Formula	Symmetry	Method	Result
Cd3TeSe2	Fdd2	r2SCAN+rVV10	hole effective mass along the a axis 0.56 m_e; c-axis hole mass m_h,c 0.74 m_e; hole effective mass along [010] 1.0 m_e
sodium zinc titanium oxide Na₂ZnTi₃O₈	R3m, #160	r2SCAN meta-GGA	valence-band hole effective mass within the ab plane 1.3 m_e